DFT results

Q: What does HSE06 give for Co_Mg in periclase (MgO) (charge -1, spin 1, about Oh symmetry, nucleus: O with 5 Mg at 2.01 to 2.08 Å and 1 Co at 2.21 Å, 2.21 Å from the atom with the most spin, mean of 6 alike)?
A: The isotropic hyperfine interaction with the oxygen-17 nucleus is -15.1 MHz, the A_dip(¹⁷O) (A∥ = A_iso + 2A_dip) is -2.55 MHz, the nuclear quadrupole coupling constant of ¹⁷O is -0.51 MHz, the η_Q is 0.00, the integrated spin magnetization in the atom's Voronoi volume is 0.017 electrons and the integrated s spin density inside the atomic PAW sphere is 0.003 electrons.

Q: What does r2SCAN on HSE06 geometries give for the Al_Hf–W_Hf complex in HfZrO4 (Pc) (polar orthorhombic phase, Hf and Zr in alternate (001) planes, charge -2, spin 3/2, about C1 symmetry, nucleus: O with 2 Zr at 2.01 to 2.14 Å and 1 W at 2.07 Å, 2.07 Å from the atom with the most spin) (remark: in a test radical the isotropic part was over 25% off the all-electron value)?
A: The isotropic hyperfine interaction with the oxygen-17 nucleus is -5.99 MHz and the A_dip(¹⁷O) (A∥ = A_iso + 2A_dip) is 1.78 MHz.

Task: estimate the r2SCAN on HSE06 geometries result for the N_O–N_O complex in theta-Al2O3 (charge +1, spin 1/2, on the O site with 3 Al at a mean 1.79 Å and the O site with 3 Al at a mean 1.79 Å, about C2h symmetry, nucleus: O with 3 Al at 1.73 to 1.91 Å, 3.22 Å from the atom with the most spin, mean of 4 alike) (remark: this charge is never the stable one; in a test radical the isotropic part was over 25% off the all-electron value).
Answer: isotropic hyperfine interaction with the oxygen-17 nucleus -0.36 MHz and A_dip(¹⁷O) (A∥ = A_iso + 2A_dip) -0.71 MHz

Q: What does DD-PBE0 on HSE06 geometries give for F on O's site next to Si on Hf's site in HfSiO4 (I41/amd) (charge +2, spin 1/2, about C1 symmetry, nucleus: O with 1 Si at 1.67 Å and 1 Hf at 2.15 Å, with the most spin)?
A: The isotropic hyperfine interaction with the oxygen-17 nucleus is -49.3 MHz, the A_dip(¹⁷O) (A∥ = A_iso + 2A_dip) is -118 MHz, the nuclear quadrupole coupling constant of ¹⁷O is -13.0 MHz and the integrated spin magnetization in the atom's Voronoi volume is 0.761 electrons.

Q: What does PBEsol on HSE06 geometries give for the La_Zr–H_i complex in monoclinic ZrO2 (charge +1, spin 1/2, about C1 symmetry, nucleus: O with 1 O at 2.10 Å and 4 Zr at 2.22 to 2.45 Å, 2.1 Å from the atom with the most spin) (remark: a lower, rearranged state exists)?
A: The isotropic hyperfine interaction with the oxygen-17 nucleus is -51.6 MHz, the A_dip(¹⁷O) (A∥ = A_iso + 2A_dip) is -61.2 MHz, the nuclear quadrupole coupling constant of ¹⁷O is -5.74 MHz and the integrated spin magnetization in the atom's Voronoi volume is 0.393 electrons.

Task: estimate the DD-PBE0 on HSE06 geometries result for Tc_Ge in rutile GeO2 (charge 0, spin 3/2, about D2h symmetry, nucleus: O with 2 Ge at 1.86 to 1.89 Å and 1 Tc at 1.97 Å, 1.97 Å from the atom with the most spin, mean of 4 alike).
Answer: isotropic hyperfine interaction with the oxygen-17 nucleus 0.02 MHz, A_dip(¹⁷O) (A∥ = A_iso + 2A_dip) -3.55 MHz, nuclear quadrupole coupling constant of ¹⁷O 6.77 MHz and integrated spin magnetization in the atom's Voronoi volume 0.091 electrons

Task: estimate the HSE06 result for Cr_Ti in anatase (TiO2) (charge +2, spin 1, about Cs symmetry, nucleus: O with 1 Cr at 1.62 Å and 2 Ti at 2.18 to 2.30 Å, 1.62 Å from the atom with the most spin) (remark: a lower, rearranged state exists; the ground state is unsure).
Answer: isotropic hyperfine interaction with the oxygen-17 nucleus 7.54 MHz, A_dip(¹⁷O) (A∥ = A_iso + 2A_dip) 4.84 MHz, nuclear quadrupole coupling constant of ¹⁷O 1.42 MHz, η_Q 0.66, integrated spin magnetization in the atom's Voronoi volume -0.154 electrons and integrated s spin density inside the atomic PAW sphere -0.003 electrons

Q: What does DD-PBE0 on HSE06 geometries give for the Sc_Hf–H_i complex in monoclinic HfO2 (P21/c) (charge -1, spin 1/2, about C1 symmetry, nucleus: O with 4 Hf at 2.11 to 2.28 Å, 2.19 Å from the atom with the most spin) (remark: this charge is never the stable one)?
A: The isotropic hyperfine interaction with the oxygen-17 nucleus is -9.18 MHz, the A_dip(¹⁷O) (A∥ = A_iso + 2A_dip) is -7.60 MHz, the nuclear quadrupole coupling constant of ¹⁷O is -0.54 MHz and the integrated spin magnetization in the atom's Voronoi volume is 0.079 electrons.

Task: estimate the DD-PBE0 on HSE06 geometries result for Ru on Ti's site in tetragonal SrTiO3 (I4/mcm) (charge +1, spin 3/2, about C1 symmetry, nucleus: O with 1 Ru at 1.91 Å, 1 Ti at 2.07 Å and 2 Sr at 2.66 to 2.74 Å, 1.91 Å from the atom with the most spin) (remark: some of the distortion may be the host's own).
Answer: isotropic hyperfine interaction with the oxygen-17 nucleus -3.18 MHz, A_dip(¹⁷O) (A∥ = A_iso + 2A_dip) 5.15 MHz, nuclear quadrupole coupling constant of ¹⁷O -4.29 MHz and integrated spin magnetization in the atom's Voronoi volume 0.176 electrons

Q: What does HSE06 give for the Mg_Si–S_O complex in alpha-quartz SiO2 (P3221) (charge -1, spin 1/2, about C1 symmetry, nucleus: O with 1 Si at 1.57 Å and 1 Mg at 1.89 Å, 2.67 Å from the atom with the most spin)?
A: The isotropic hyperfine interaction with the oxygen-17 nucleus is -48.5 MHz, the A_dip(¹⁷O) (A∥ = A_iso + 2A_dip) is -18.9 MHz, the nuclear quadrupole coupling constant of ¹⁷O is -2.36 MHz, the η_Q is 0.77, the integrated spin magnetization in the atom's Voronoi volume is 0.115 electrons and the integrated s spin density inside the atomic PAW sphere is 0.007 electrons.

Task: estimate the HSE06 result for Re_Ga in β-Ga2O3 (C2/m) (charge +3, spin 1/2, on the Ga site with 6 O at a mean 2.00 Å, about Cs symmetry, nucleus: O with 1 Re at 1.89 Å and 2 Ga at 1.96 Å, 1.89 Å from the atom with the most spin).
Answer: isotropic hyperfine interaction with the oxygen-17 nucleus 2.52 MHz, A_dip(¹⁷O) (A∥ = A_iso + 2A_dip) 2.43 MHz, nuclear quadrupole coupling constant of ¹⁷O 3.40 MHz, η_Q 0.30, integrated spin magnetization in the atom's Voronoi volume -0.013 electrons and integrated s spin density inside the atomic PAW sphere -0.001 electrons

Task: estimate the HSE06 result for F on O's site next to F on O's site in ZrSiO4 (I41/amd) (charge +1, spin 1/2, about C2 symmetry, nucleus: O with 1 Si at 1.63 Å and 2 Zr at 2.13 to 2.26 Å, 4.35 Å from the atom with the most spin, mean of 2 alike) (remark: this charge is never the stable one).
Answer: isotropic hyperfine interaction with the oxygen-17 nucleus -1.33 MHz, A_dip(¹⁷O) (A∥ = A_iso + 2A_dip) -0.16 MHz, nuclear quadrupole coupling constant of ¹⁷O -2.75 MHz, η_Q 0.84 and integrated spin magnetization in the atom's Voronoi volume 0.001 electrons